First-principles data

Calculations on Ti3Rh (space group Immm) with r²SCAN yield an average QTAIM atomic volume of Ti of 12.9 Å^3 and an average QTAIM atomic volume of Rh of 23.8 Å^3.
With r²SCAN, we obtain for triclinic Ag1 Au1 Br2 F3 (space group #2) an average QTAIM atomic volume of Ag of 16.4 Å^3, an average QTAIM atomic volume of Au of 19.9 Å^3, an average QTAIM atomic volume of Br of 30.5 Å^3 and an average QTAIM atomic volume of F of 15.9 Å^3.
With r²SCAN, we obtain for rhombohedral Ag3 Cl8 Na3 Zn1 (space group #166) an average QTAIM atomic volume of Na of 9.1 Å^3, an average QTAIM atomic volume of Ag of 19.9 Å^3, an average QTAIM atomic volume of Zn of 10.6 Å^3 and an average QTAIM atomic volume of Cl of 29.4 Å^3.
Calculations on monoclinic Hf3 N6 Nb1 Zr2 (space group #12) with r²SCAN yield an average QTAIM atomic volume of Hf of 10.6 Å^3, an average QTAIM atomic volume of Zr of 11.4 Å^3, an average QTAIM atomic volume of Nb of 13.2 Å^3 and an average QTAIM atomic volume of N of 12.0 Å^3.
With r²SCAN+rVV10, we obtain for monoclinic C30H32Cl2Cu2N6O2S2 (space group #12) an average QTAIM atomic volume of Cl of 30.0 Å^3.
With r²SCAN, we obtain for cubic Sn (space group #225) an average QTAIM atomic volume of Sn of 27.3 Å^3.
Calculations on Ag5NpCl12 (space group P-1) with r²SCAN+rVV10 yield an average QTAIM atomic volume of Ag of 17.8 Å^3, an average QTAIM atomic volume of Np of 18.1 Å^3 and an average QTAIM atomic volume of Cl of 27.9 Å^3.
With r²SCAN, we obtain for monoclinic Ge1 Hf1 O5 Sr1 (space group #15) an average QTAIM atomic volume of Sr of 17.0 Å^3, an average QTAIM atomic volume of Hf of 9.9 Å^3, an average QTAIM atomic volume of Ge of 8.0 Å^3 and an average QTAIM atomic volume of O of 15.4 Å^3.
Calculations on rhombohedral Ir1 Mg6 Zn12 (space group #148) with r²SCAN yield an average QTAIM atomic volume of Mg of 6.2 Å^3, an average QTAIM atomic volume of Ir of 29.4 Å^3 and an average QTAIM atomic volume of Zn of 20.4 Å^3.
Calculations on MgGeF6 (space group R-3) with r²SCAN yield an average QTAIM atomic volume of Mg of 4.5 Å^3, an average QTAIM atomic volume of Ge of 5.3 Å^3 and an average QTAIM atomic volume of F of 14.2 Å^3.
With r²SCAN+rVV10, we obtain for orthorhombic Cs1 Se3 V1 (space group #20) an average QTAIM atomic volume of Cs of 34.8 Å^3, an average QTAIM atomic volume of V of 9.5 Å^3 and an average QTAIM atomic volume of Se of 31.7 Å^3.
With r²SCAN+U+rVV10, we obtain for Ag2CoBr4 (space group I-42m) an average QTAIM atomic volume of Ag of 21.6 Å^3, an average QTAIM atomic volume of Co of 13.1 Å^3 and an average QTAIM atomic volume of Br of 32.0 Å^3.